First-principles data

Q: What does r²SCAN give for ZnPd₃Ba₄ in Pmm2?
A: The elastic modulus c44 is 11.2 GPa, the elastic modulus c55 is 12.7 GPa and the elastic modulus c66 is 14.3 GPa.

Task: estimate the r²SCAN result for Sc₆AuSe₃S₂ in C2/m.
Answer: elastic modulus c46 20.8 GPa

Q: What does r²SCAN give for MgIrGa4 in Pmma?
A: The elastic modulus c44 is 34.6 GPa, the elastic modulus c55 is 49.7 GPa and the elastic modulus c66 is 47.7 GPa.

Task: estimate the r2SCAN+rVV10 result for TlRb₂Cs₃Br₆ in C2/m.
Answer: elastic modulus c46 -3.6 GPa

Task: estimate the r²SCAN result for Cu₂AsSe₂S in Cmc2₁.
Answer: elastic modulus c11 90.3 GPa, elastic modulus c12 42.4 GPa, elastic modulus c13 33.8 GPa, elastic modulus c22 57.0 GPa, elastic modulus c23 36.6 GPa and elastic modulus c33 109 GPa

Task: estimate the r2SCAN+U+rVV10 result for CrO(AsO4) in P21/c.
Answer: elastic modulus c11 260 GPa, elastic modulus c12 31.7 GPa, elastic modulus c13 -0.8 GPa, elastic modulus c22 79.5 GPa, elastic modulus c23 43.7 GPa and elastic modulus c33 248 GPa

Q: What does r²SCAN give for IrNiAs in P4/nmm?
A: The elastic modulus c11 is 289 GPa, the elastic modulus c12 is 179 GPa, the elastic modulus c13 is 185 GPa, the elastic modulus c33 is 387 GPa, the elastic modulus c44 is 51.0 GPa and the elastic modulus c66 is 65.0 GPa.

Task: estimate the r2SCAN+rVV10 result for InBr (indium monobromide) in Cmcm.
Answer: elastic modulus c44 11.0 GPa, elastic modulus c55 19.9 GPa and elastic modulus c66 8.8 GPa

Q: What does r²SCAN give for CoSmSi in P4/nmm?
A: The elastic modulus c11 is 176 GPa, the elastic modulus c12 is 25.1 GPa, the elastic modulus c13 is 61.4 GPa, the elastic modulus c33 is 90.7 GPa, the elastic modulus c44 is 40.1 GPa and the elastic modulus c66 is 92.7 GPa.

Task: estimate the r2SCAN+rVV10 result for TiRbCsS₃ in C2/m.
Answer: elastic modulus c46 -0.2 GPa

Q: What does r²SCAN give for SrSeO4 in Cmce?
A: The elastic modulus c44 is 21.6 GPa, the elastic modulus c55 is 26.2 GPa and the elastic modulus c66 is 3.5 GPa.

Task: estimate the r²SCAN result for Al₃Sr₃Si₂ in Cmcm.
Answer: elastic modulus c44 35.9 GPa, elastic modulus c55 44.2 GPa and elastic modulus c66 31.6 GPa

Q: What does r²SCAN give for Co₂Y₃B₂N₃ in I4/mmm?
A: The elastic modulus c11 is 337 GPa, the elastic modulus c12 is 135 GPa, the elastic modulus c13 is 120 GPa, the elastic modulus c33 is 366 GPa, the elastic modulus c44 is 120 GPa and the elastic modulus c66 is 150 GPa.

Task: estimate the r2SCAN+rVV10 result for V₂O₅ (divanadium pentoxide) in Cmcm (remark: elastically unstable).
Answer: elastic modulus c11 215 GPa, elastic modulus c12 12.9 GPa, elastic modulus c13 113 GPa, elastic modulus c22 26.1 GPa, elastic modulus c23 6.6 GPa and elastic modulus c33 169 GPa

Task: estimate the r2SCAN+rVV10 result for Ba3AsN in Pm-3m.
Answer: elastic modulus c11 97.3 GPa, elastic modulus c12 18.0 GPa and elastic modulus c44 24.8 GPa

Task: estimate the r²SCAN result for PrKP₄O₁₂ in C2/c.
Answer: elastic modulus c44 26.1 GPa, elastic modulus c55 27.4 GPa, elastic modulus c66 22.8 GPa, elastic modulus c15 -2.1 GPa, elastic modulus c25 3.2 GPa and elastic modulus c35 -0.7 GPa